First-principles data

HSEsol run on TlO3Cl(11-20) in No. 160, 11.9-Å-thick slab finished: electron affinity = 2.16 eV
HSE run on RbRuF6 (rubidium hexafluororuthenate(V)) in No. 166, (11-20) slab, 11.7-Å-thick slab finished: electron affinity = 6.17 eV
GGA-PBEsol run on Sr2GaNbO6(100) in No. 87, 11.1-Å-thick slab finished: electron affinity = 3.02 eV
HSE run on Rb2AgNbS4 in Fddd, (010) surface, 6.8 Å film finished: electron affinity = 2.33 eV
r2SCAN+D3(BJ) run on Ga2Te5 (digallium pentatelluride) in No. 36, 2D sheet, 1-layer-thick film finished: electron affinity = 3.99 eV
MS0 run on CsYHgSe3(110) in No. 63, 12.2-Å-thick slab finished: electron affinity = 2.87 eV
GGA-PBEsol run on KAuS3(001) in No. 15, 3.4-Å-thick slab finished: electron affinity = 2.87 eV
HSE run on rhombohedral dibismuth tritelluride in No. 166, 2D sheet, 1-layer-thick film finished: electron affinity = 4.32 eV [experiment: Bi2Te3 (R-3m): electron affinity = 5.2 eV]
HISS+SOC run on CsBeF3(100) in No. 19, 9.6-Å-thick slab finished: electron affinity = 0.52 eV
HISS run on CaMgS2 in Cmcm, (001) surface, 16.4 Å film finished: electron affinity = 1.45 eV
SCAN+rVV10 run on Sc2Se3 (scandium sesquiselenide) in No. 164, 2D sheet, 3 layers thick finished: electron affinity = 4.95 eV
LDA run on SrSiO3 (strontium metasilicate) in No. 33, (010) slab, 22.5-Å-thick slab finished: electron affinity = 1.46 eV
rVV10 run on ZrTi2Sn2Se10 in No. 12, 2D sheet, 1-layer-thick film finished: electron affinity = 5.53 eV
r2SCAN+D3(BJ) run on ordered AlAs0.5Sb0.5(010) in No. 26, 21.7-Å-thick slab finished: electron affinity = 3.98 eV
r²SCAN run on BaAu4As2 in C2/m, (010) surface, 13.2 Å film finished: electron affinity = 4.03 eV
GGA-PBEsol run on ScGa2AlO6 in C2/c, (001) surface, 7.7 Å film finished: electron affinity = 4.04 eV
HSE run on CdInSbS in R3m, (11-20) surface, 4.4 Å film finished: electron affinity = 3.15 eV
r²SCAN run on RbMgSbBr6(11-20) in No. 149, 10.6-Å-thick slab finished: electron affinity = 3.84 eV
GGA-PBEsol run on SrMgSn(001) in No. 62, 8.7-Å-thick slab finished: electron affinity = 2.39 eV
LDA run on SrHN in Cmcm, (001) surface, 13.6 Å film finished: electron affinity = 1.80 eV
GGA-PBEsol run on SrTa2O6 in P-31m, (11-20) surface, 10.6 Å film finished: electron affinity = 3.49 eV
HISS run on Cu2HfS3(010) in No. 11, 3.6-Å-thick slab finished: electron affinity = 3.86 eV
r2SCAN+D4 run on Al5P4As in Cm, (010) surface, 5.8 Å film finished: electron affinity = 5.06 eV
r²SCAN run on ordered HfSTe0.25Se0.75, 2D sheet finished: electron affinity = 4.94 eV
rev-vdW-DF2 run on CaBi2O4 in No. 166, 2D sheet, 2 layers thick finished: electron affinity = 2.21 eV
LAK run on NaBGeO4 in I-4, (100) surface, 12.1 Å film finished: electron affinity = 3.86 eV
BEEF-vdW run on Ga2SiS(110) in No. 122, 7.8-Å-thick slab finished: electron affinity = 4.15 eV
GGA-PBEsol run on InAl2P2As in I-4m2, (100) surface, 6.0 Å film finished: electron affinity = 5.02 eV
HSE run on Li2SrSnSe4(100) in No. 121, 7.0-Å-thick slab finished: electron affinity = 3.73 eV
optB88-vdW run on ordered GaP0.2As0.4Sb0.4(100) in No. 119, 8.2-Å-thick slab finished: electron affinity = 4.31 eV
mTASK run on MgCd2Hg2Se5 in I-4m2, (100) surface, 4.3 Å film finished: electron affinity = 3.33 eV
vdW-DF2 run on Sb3AsS6 in No. 26, 2D sheet, 2 layers thick (remark: doubtful) finished: electron affinity = 5.27 eV